Calculated properties

1. monoclinic ZrO2, point defect Re(Zr), charge +3, atom: Zr with 7 O at 2.04 to 2.31 Å, 4.0 Å from the defect: PBEsol ΔSCF on r2SCAN geometries (remark: such values missed their lab check, which had only other elements) Zr 3d XPS chemical shift relative to the defect-free host 0.66 eV
2. cubic Sc2O3, V(O)-Zr(Sc), charge -1, on the Sc site with 6 O at 2.08 to 2.16 Å, atom: Zr with 5 O at 2.08 to 2.29 Å, part of the defect: r2SCAN ΔSCF (remark: such values missed their lab check, which had only other elements) Zr 3d XPS chemical shift vs. Zr on the Sc site (q = +1) -2.53 eV, initial-state contribution to the Zr 3d core-level shift relative to substitutional Zr on the Sc site in charge state +1 -1.42 eV, Zr 3d XPS shift due to final-state effects (referenced to zirconium substituting for scandium in the +1 charge state) -1.11 eV